Q: What does our DFT code (PBE) give for Al3Sc with 3% Ta for Sc?
A: The APB energy on the cross-slip plane is 338 mJ/m² and the solute-induced Δa/a₀ is -0.420 %.

Task: estimate the VASP (PBEsol), unrelaxed result for Ni3Ge with 4% Zn substituted for Ge.
Answer: APB energy on the cross-slip plane 479 mJ/m² and solute-induced Δa/a₀ -0.0480 %